With r²SCAN, we obtain for NiPt7Cu [Imm2] an E_f of -0.05 eV atom⁻¹.

Calculations on ordered Ba0.5Ca0.5F [R-3m] with r2SCAN+SOC yield an average volume per atom of 26.3 Å³ per atom.

With HSE06+D3(BJ), we obtain for a two-dimensional (2D) nanosheet of copper molybdenum bromide (Cu2MoBr6) [R-3] (1 ML) a net magnetic moment μ of 0.22 μB/atom.

Calculations on a lanthanum dopant on a scandium site (LaSc) in Sc-Ag-Zn compound ScAgZn2 [Fm-3m] (substituted fraction x = 1/8) with HSE (remark: doubtful: it includes the strain energy of another functional's geometry) yield a substitution energy of 0.47 eV.

Calculations on the (001) face of Co-Ni compound Co4Ni [Immm] (6.1 Å thick) with GGA-PBEsol yield a surface formation energy of 2.92 J m-2.

Calculations on a silicon dopant on a gallium site (SiGa) (3-fold site) in GaB3N2P2 [Cm] (substituted fraction x = 1/4) with rVV10 yield a D(E) averaged from about 0.4 eV below to about 0.4 eV above EF of 0.144 states/eV per atom.

With PET-OMat-S (machine-learned potential), we obtain for ordered In0.2Al0.8As0.2Sb0.8 [Imm2] an E_f of -0.18 eV atom⁻¹.

With r²SCAN, we obtain for the (110) surface of BaCd [Pm-3m] (14.7 Å film) a D(E) averaged from about 0.2 eV below to about 0.2 eV above EF of 0.837 states/eV per atom.

Calculations on the (001) surface of Cs2PdH2 [Pnnm] (10.8 Å film) with HISS+SOC yield a calculated lowest direct band-gap energy E_dir of 2.456 eV.

With HISS, we obtain for a neutral Cr vacancy in a sheet of Cr2PdTe6 (36-atom cell) (remark: doubtful: the moment doesn't fit the electron count, so bands are partly filled on this k-mesh) a calculated HOMO-LUMO energy gap ΔEHL of 0.000 eV, a total spin magnetic moment of the cell of 19.01 Bohr magnetons and a maximum local spin moment of 3.457 Bohr magnetons.

Calculations on the (11-20) face of barium palladium selenide (Ba2PdSe) [R-3m] (6.8 Å thick) with HSE yield an ionization energy of 3.13 eV.

Calculations on the (110) face of Mo-Ru-Al compound MoRu3Al2 [P4/mmm] (8.4 Å thick) with OFR2 yield a D(E) averaged from about 0.2 eV below to about 0.2 eV above EF of 0.644 states/eV per atom.

Calculations on the (110) surface of MoNiCu2 [P4mm] (7.3 Å film) with r²SCAN yield an average nearest-neighbor distance of 2.459 Å, a z_max − z_min of the slab's atomic positions of 5.425 Å and a shortest nearest-neighbor distance of 2.414 Å.

Calculations on a sulfur dopant on a tellurium site (STe) (next to 1 Ag and 3 Mn) in sodium silver manganese telluride (NaAgMnTe2) [P3m1] (substituted fraction x = 1/12) with HSE (remark: not the ground state) yield a calculated largest gap near EF of 1.215 eV, a calculated HOMO-LUMO energy gap ΔEHL of 1.215 eV, a total spin magnetic moment of the cell of 30 Bohr magnetons and a maximum local spin moment of 4.643 Bohr magnetons.

With r²SCAN, we obtain for the (010) face of lanthanum platinum copper germanide (La2PtCuGe4) [Amm2] (4.3 Å thick) an average nearest-neighbor distance of 2.607 Å, a z_max − z_min of the slab's atomic positions of 2.891 Å and a shortest nearest-neighbor distance of 2.413 Å.

With HSE12s, we obtain for the (100) surface of Ni4Cu3Al [I4/mmm] (5.4 Å film) a calculated Eg of 0.00 eV.

With GGA-PBEsol, we obtain for PtCu6 [R-3m] (remark: without LO-TO splitting) a highest Γ-point phonon frequency of 240 1/cm.

With r2SCAN+D3(BJ)-ATM, we obtain for the (110) face of Mg-Pt-Ga compound Mg4Pt2Ga3 [C2/m] (8.1 Å thick) a surface formation energy of 1.42 J m-2.

Calculations on ordered PbS0.25Se0.75(010) surface [C2/m] (4.3 Å thick) with LDA yield an EA of 3.57 eV.

With rMS-RPBEl, we obtain for the Sc-Sn compound Sc3Sn [Pm-3m] a D(E) averaged from about 0.4 eV below to about 0.4 eV above EF of 1.574 states/eV per atom.

Calculations on hafnium arsenide (Hf2As) [P-62m] with r²SCAN yield a D(E) averaged from about 0.2 eV below to about 0.2 eV above EF of 0.736 states/eV per atom.

Calculations on Ta3Al2C [P4132] with PET-OMAD-S (machine-learned potential) yield an E_f of -0.49 eV atom⁻¹.

Calculations on GeHfO3(11-20) surface [R3m] (11.5 Å thick) with r²SCAN yield an EA of 2.65 eV.

With HSE, we obtain for the (100) surface of CsRbCaCl4 [I4mm] (5.3 Å film) a calculated lowest direct band-gap energy E_dir of 6.101 eV.